We ran r²SCAN+rVV10 on the etch step (*C)2(*CH)CH + HCl(g) → (*C)2CHCl + *CH2 (HCl breaking the C-C dimer bond) on diamond(100)-(2×1) with each dimer atom capped by one H (1.01 nm² cell) (remark: the saddle covers only a later part of the step) and found that its change in the cell's outward dipole (at the transition state, from the surface before the step) is -0.95 e Å.
When the etch step (*Ge)GeF3 + HF(g) + NH3(g) → *GeH + GeF4(g) + NH3(g) (HF breaking the last Ge-Ge back bond, with NH3 as the proton's relay; once the site has reacted with 2 HF) on H-covered Ge(111) with one adatom bound to each topmost Ge (1.25 nm² cell) is calculated with r²SCAN+rVV10 (remark: the saddle covers only a later part of the step), the change in the cell's outward dipole (at the transition state, from the surface before the step) is 1.02 e Å, the Hirshfeld charge of the reacting F atom (at the transition state) is -0.17 e and the Hirshfeld charge of the reacting N atom (at the transition state) is -0.12 e.